Computed values

Task: estimate the r²SCAN result for Li3Au4Al in I4/mmm.
Answer: unscreened free-carrier plasma energy ħω_p 7.87 eV, plasmonic FOM (−Re ε/Im ε) at 633 nm 1.3, solar absorptance αs (opaque) 19 %, visible light transmission (VLT) through a 10 nm film 23 %, hyperbolic bandwidth 0.00 eV and average interband ε₂ between 800 and 2500 nm 29

Q: What does r²SCAN give for Ca2Pt2Zn15 in R-3m?
A: The unscreened free-carrier plasma energy ħω_p is 4.14 eV, the minimum Drude plasma frequency over polarization directions is 3.77 eV, the energy of the lowest-lying plasmon is 11.92 eV, the plasmonic FOM (−Re ε/Im ε) at 633 nm is 1.0, the solar absorptance αs (opaque) is 26 % and the visible light transmission (VLT) through a 10 nm film is 25 %.

Q: What does r²SCAN give for LaNiZn3 in Cmcm?
A: The unscreened free-carrier plasma energy ħω_p is 4.32 eV, the minimum Drude plasma frequency over polarization directions is 3.59 eV, the energy of the lowest-lying plasmon is 12.78 eV, the plasmonic FOM (−Re ε/Im ε) at 633 nm is 0.35, the solar absorptance αs (opaque) is 34 % and the visible light transmission (VLT) through a 10 nm film is 24 %.

Q: What does r²SCAN give for ScPdCu in Cmcm?
A: The unscreened free-carrier plasma energy ħω_p is 4.61 eV, the minimum Drude plasma frequency over polarization directions is 4.14 eV, the energy of the lowest-lying plasmon is 9.61 eV, the plasmonic FOM (−Re ε/Im ε) at 633 nm is 0.43, the solar absorptance αs (opaque) is 40 % and the visible light transmission (VLT) through a 10 nm film is 38 %.

Task: estimate the r²SCAN result for NiRhGe in Pnma.
Answer: unscreened free-carrier plasma energy ħω_p 2.73 eV, minimum Drude plasma frequency over polarization directions 2.36 eV, energy of the lowest-lying plasmon 19.86 eV, solar absorptance αs (opaque) 46 %, visible light transmission (VLT) through a 10 nm film 26 % and hyperbolic bandwidth 0.00 eV

Task: estimate the r²SCAN result for Hf2Zn3Ga3 in Pmmm.
Answer: unscreened free-carrier plasma energy ħω_p 5.66 eV, minimum Drude plasma frequency over polarization directions 5.51 eV, energy of the lowest-lying plasmon 15.90 eV, solar absorptance αs (opaque) 45 %, visible light transmission (VLT) through a 10 nm film 16 % and hyperbolic bandwidth 0.00 eV

Q: What does r²SCAN give for Ga5Al7 in C2/m?
A: The unscreened free-carrier plasma energy ħω_p is 10.33 eV, the minimum Drude plasma frequency over polarization directions is 10.03 eV, the energy of the lowest-lying plasmon is 14.80 eV, the plasmonic FOM (−Re ε/Im ε) at 633 nm is 4.1, the solar absorptance αs (opaque) is 6 % and the visible light transmission (VLT) through a 10 nm film is 8 %.

Task: estimate the r²SCAN result for La2ZnGa in P4/mmm.
Answer: unscreened free-carrier plasma energy ħω_p 3.52 eV, minimum Drude plasma frequency over polarization directions 3.34 eV, energy of the lowest-lying plasmon 12.05 eV, plasmonic FOM (−Re ε/Im ε) at 633 nm 0.12, solar absorptance αs (opaque) 38 % and visible light transmission (VLT) through a 10 nm film 19 %

Task: estimate the r²SCAN result for SrPt3In3 in P63/m.
Answer: unscreened free-carrier plasma energy ħω_p 3.16 eV, minimum Drude plasma frequency over polarization directions 2.08 eV, energy of the lowest-lying plasmon 10.79 eV, plasmonic FOM (−Re ε/Im ε) at 633 nm 0.45, solar absorptance αs (opaque) 39 % and visible light transmission (VLT) through a 10 nm film 32 %

Q: What does r²SCAN give for NbCuSi in P4/nmm?
A: The unscreened free-carrier plasma energy ħω_p is 2.47 eV, the energy of the lowest-lying plasmon is 20.11 eV, the solar absorptance αs (opaque) is 45 %, the visible light transmission (VLT) through a 10 nm film is 23 %, the hyperbolic bandwidth is 0.00 eV and the average interband ε₂ between 800 and 2500 nm is 39.

Q: What does r²SCAN give for Ca2RhCu2 in Immm?
A: The unscreened free-carrier plasma energy ħω_p is 4.45 eV, the minimum Drude plasma frequency over polarization directions is 3.43 eV, the energy of the lowest-lying plasmon is 7.25 eV, the plasmonic FOM (−Re ε/Im ε) at 633 nm is 0.23, the solar absorptance αs (opaque) is 43 % and the visible light transmission (VLT) through a 10 nm film is 30 %.

Task: estimate the r²SCAN result for V2Ni5Ru in Pbam.
Answer: unscreened free-carrier plasma energy ħω_p 2.44 eV, minimum Drude plasma frequency over polarization directions 2.34 eV, energy of the lowest-lying plasmon 11.34 eV, plasmonic FOM (−Re ε/Im ε) at 633 nm 0.17, solar absorptance αs (opaque) 32 % and visible light transmission (VLT) through a 10 nm film 9 %